## ordered PbSe0.5Te0.5 (100) surface (#59), d_slab = 4.4 Å
DFT (r2SCAN) results
ionization potential (IP): 4.69 eV

## KRhSe2 (10-10) surface (#164), d_slab = 13.2 Å
LAK results
remark: doubtful: it includes the strain energy of another functional's geometry
surface energy σ: 0.45 J/m²

## RuRh2NiAl4 (110) surface (#99), d_slab = 10.5 Å
DFT (LDA) results
remark: doubtful: it includes the strain energy of another functional's geometry
surface energy σ: 2.41 J/m²

## MnFeNi2 (11-20) surface (#160), d_slab = 4.9 Å
MEAM (force field) results
surface energy σ: 1.94 J/m²

## Rb2CuF5 (#123)
optPBE-vdW results
maximum spin magnetic moment on a single atom: 0.898 μ_B

## BaAu3Si (C2/m)
BEEF-vdW results
electronic DOS in a window of about ±0.4 eV centered on the Fermi energy: 0.413 states/eV per atom

## ordered AlP0.4Sb0.6 (11-20) surface (#160), d_slab = 6.2 Å
DFT (r2SCAN) results
ionization potential (IP): 5.29 eV

## Sb2AsTe2 (#12)
HSE06+D3(BJ) results
electronic DOS in a window of about ±0.4 eV centered on the Fermi energy: 0.138 states/eV per atom

## Sc4Rh2CoPd (10-10) surface (#166), d_slab = 6.5 Å
HISS results
WF: 3.27 eV

## NaBGeO4 (100) surface (#82), d_slab = 12.1 Å
HSEsol+SOC results
ionization potential (IP): 7.61 eV

## PdIn (Pm-3m)
DFT (PBEsol) results
electronic DOS in a window of about ±0.4 eV centered on the Fermi energy: 0.346 states/eV per atom

## RbUO3 (Pm-3m), Cs substituting for Rb, 1 in 8
DFT (PBEsol) results
total spin magnetic moment of the cell: 8 μ_B
maximum spin magnetic moment on a single atom: 0.851 μ_B